* LaRuRhGa2 (I-4m2): DFT (r2SCAN) real permittivity ε′ at 633 nm -3.6, Im(ε) at 633 nm 24
* Y4PtGa12 (Im-3m): DFT (r2SCAN) real permittivity ε′ at 633 nm -5.3, Im(ε) at 633 nm 26